First-principles data

r2SCAN+U predicts that CuFe5(PO4)6 (R3) has an electron density-of-states effective mass of 12 m_0, a conduction band effective density of states N_c at room temperature of 1e+21 per cm³, an energy distance to the next-lowest conduction band with the same spin orientation of 0.00 eV, an energy offset to the CBM of the other spin channel of 0.88 eV, a m_h* of 4.1 m_0 and a density of states effective mass of holes of 6.3 m_0.
r2SCAN gives Sr2RhH5 (I4mm) an electron density-of-states effective mass of 0.81 m_0, a conduction band effective density of states N_c at room temperature of 1.8e+19 per cm³, an energy separation between the two lowest conduction bands of 1.51 eV, a m_h* of 1.7 m_0, a density of states effective mass of holes of 3.7 m_0 and a VB effective density of states at room temperature of 1.8e+20 per cm³.